Computed values

DFT (LDA) run on TiHfTaSe6 [P3m1] finished: electronic density of states near the Fermi level (within about 0.4 eV) = 0.379 states/eV per atom
DFT (r2SCAN) run on VCr₃ intermetallic [P4/mmm, no. 123], neutral chromium monovacancy (next to 8 Cr), 32-atom cell finished: electronic density of states near the Fermi level (within about 0.4 eV) = 0.742 states/eV per atom
DFT-PBEsol run on V2Pt9Ag [P4/mmm], neutral Pt vacancy (site 3 of 4), 24-atom cell finished: electronic density of states near the Fermi level (within about 0.4 eV) = 0.970 states/eV per atom, spin polarization near the Fermi level = 12.61 %, net spin magnetic moment per cell = 0.762 μB, highest spin magnetic moment among all atomic sites = 0.546 μB
DFT (LDA) run on Pt2AgSe4 [I41/amd], P substituting for Se, 1 in 16 finished: electronic density of states near the Fermi level (within about 0.4 eV) = 0.392 states/eV per atom
r²SCAN+D3(BJ) run on MoRu₆Al₅ intermetallic [Immm, no. 71] finished: electronic density of states near the Fermi level (within about 0.4 eV) = 0.486 states/eV per atom
DFT (r2SCAN) run on TiCu₂Al₄ intermetallic [R3m, no. 160], scandium incorporated on the titanium sublattice, 1 in 4 finished: electronic density of states near the Fermi level (within about 0.4 eV) = 0.467 states/eV per atom
rMS-RPBEl run on Ca₅GaGe₂ (calcium gallium germanide) [I4/mcm, no. 140] (remark: doubtful: the average over energy may be far from the value at the Fermi level itself, and can even change the other way) finished: electronic density of states near the Fermi level (within about 0.4 eV) = 0.598 states/eV per atom
DFT (r2SCAN) run on Ti₂Ir₂CoCuAl₂ [P4̄m2, no. 115], neutral iridium monovacancy (site 2 of 2), 32-atom cell finished: electronic density of states near the Fermi level (within about 0.4 eV) = 0.468 states/eV per atom, spin polarization near the Fermi level = 29.35 %, net spin magnetic moment per cell = 5.471 μB, highest spin magnetic moment among all atomic sites = 1.515 μB
DFT (r2SCAN) run on CaLa3Se4 [Pm-3m], neutral Ca vacancy, 32-atom cell (remark: doubtful) finished: electronic density of states near the Fermi level (within about 0.4 eV) = 0.456 states/eV per atom
HLE17 run on Hf3Ti7Ga3Sb3 [P-62m] finished: electronic density of states near the Fermi level (within about 0.4 eV) = 0.846 states/eV per atom
optB88-vdW run on Hf₂Ta₂S₅Se₃ [P3m1, no. 156] finished: electronic density of states near the Fermi level (within about 0.4 eV) = 0.356 states/eV per atom
DFT (LDA) run on Ir2CoNiAl4 [P4/mmm], Ag substituting for Ni, 1 in 4 finished: electronic density of states near the Fermi level (within about 0.4 eV) = 0.432 states/eV per atom, net spin magnetic moment per cell = 0.003 μB, highest spin magnetic moment among all atomic sites = 0.005 μB
hybrid DFT (HSE06) run on Au₇Cu₂ intermetallic [P6̄2m, no. 189], zinc incorporated on the gold sublattice (12-fold site), 1 in 21 (remark: doubtful) finished: electronic density of states near the Fermi level (within about 0.4 eV) = 0.238 states/eV per atom
hybrid DFT (HSE06) run on A15 Mo₃Ge [Pm3̄n, no. 223], nickel incorporated on the germanium sublattice, 12.5% Ni finished: electronic density of states near the Fermi level (within about 0.4 eV) = 0.396 states/eV per atom
hybrid DFT (HSE06) run on TaIr5Al4 [P4/mmm], neutral Ta-on-Al antisite (site 1 of 2), 40-atom cell finished: electronic density of states near the Fermi level (within about 0.4 eV) = 0.143 states/eV per atom
rev-vdW-DF2 run on Y₃NiSn₅ intermetallic [P31m, no. 157], bismuth incorporated on the tin sublattice (9-fold site), 1 in 15 finished: electronic density of states near the Fermi level (within about 0.4 eV) = 0.605 states/eV per atom
DFT-PBEsol run on AuNiSb (gold nickel antimonide) [F4̄3m, no. 216], neutral antimony monovacancy, 24-atom cell finished: electronic density of states near the Fermi level (within about 0.4 eV) = 0.631 states/eV per atom
DFT-PBEsol run on Pd₃Ni₃Ag₂AuIn₆ [R3, no. 146] finished: electronic density of states near the Fermi level (within about 0.4 eV) = 0.489 states/eV per atom, ΔE_mix vs. P3m1 PdNiAuIn₂ and P3m1 PdNiAgIn₂ = 0.532 meV per atom
OFR2 run on EuGe2-type BaSi₂, neutral interstitial hydrogen atom, 27-atom cell (remark: doubtful) finished: electronic density of states near the Fermi level (within about 0.4 eV) = 0.268 states/eV per atom
HSE12s run on Mg4FeCu15In4 [R3m] finished: electronic density of states near the Fermi level (within about 0.4 eV) = 0.342 states/eV per atom, spin polarization near the Fermi level = -2.72 %, highest spin magnetic moment among all atomic sites = 3.126 μB
r²SCAN+rVV10 run on Pd2AgZn [Fm-3m] finished: electronic density of states near the Fermi level (within about 0.4 eV) = 0.216 states/eV per atom
r²SCAN+rVV10 run on Zr₂WTiTe₈ (zirconium tungsten titanium telluride) [P1̄, no. 2], scandium incorporated on the zirconium sublattice, 1 in 6 finished: electronic density of states near the Fermi level (within about 0.4 eV) = 0.485 states/eV per atom
DFT (r2SCAN) run on HfSnS₂Te₂ [Cm, no. 8], selenium incorporated on the tellurium sublattice (site 3 of 3), 1 in 12 finished: electronic density of states near the Fermi level (within about 0.4 eV) = 0.248 states/eV per atom
DFT-PBEsol run on MgLaCuZn intermetallic [F4̄3m, no. 216], gold incorporated on the magnesium sublattice, 1 in 8 finished: electronic density of states near the Fermi level (within about 0.4 eV) = 0.547 states/eV per atom